Simulation summary

- tetragonal AgCuCdGeSe<sub>4</sub> in I-4, #82: HSE06+D3 formation energy per atom -0.4 eV/atom
- tetragonal FePtO<sub>4</sub> in I4<sub>1</sub>md, #109: r2SCAN+U formation energy per atom -1.0 eV/atom
- hexagonal Ni<sub>2</sub>HfSb in P6<sub>3</sub>/mmc, #194: r2SCAN formation energy per atom -0.5 eV/atom
- MgCdZn2S4 in I-4: r2SCAN formation energy per atom -1.1 eV/atom